First-principles data

Compound & Space group & System & Method & Remark & M_tot per cell [μ_B] & Maximum spin magnetic moment on a single atom [μ_B] \\
\hline
ordered Sc0.5Ga0.25Al0.25N & No. 82 & neutral point defect N(i), 32-atom supercell & DFT-PBEsol & - & 1 & 0.160 \\
BaO7SrTa2 & No. 71 & point defect F(O) (site 4 of 5), 1 out of 28 & DFT-PBEsol & doubtful: the cell isn't fully relaxed & 0.556 & 0.058 \\
NbO5V & No. 12 & point defect Ti(Nb), 1 out of 6 & DFT-r2SCAN & - & 1 & 0.715 \\
HgZn7S7Te & Pm & neutral Zn vacancy (site 1 of 7), 32-atom cell & DFT-r2SCAN & doubtful: the moment doesn't fit the electron count, so bands are partly filled on this k-mesh & 1.099 & 0.197 \\
CuO3Y & No. 62 & point defect Ba(Y), 1 out of 8 & DFT-r2SCAN & - & 1 & 0.133 \\
SrV4O10 & P-1 & Ni substituting for V (site 3 of 4), 1 in 8 & DFT-r2SCAN & - & 5 & 1.689 \\
24R-CSi & No. 160 & point defect Zn(Si) (site 1 of 8), with 4.17% zinc & DFT-PBEsol & doubtful: the cell isn't fully relaxed & 0.876 & 0.129 \\
InNbO4 & P2/c & Cd substituting for Nb, 1 in 4 & r2SCAN+rVV10 & - & 3 & 0.784 \\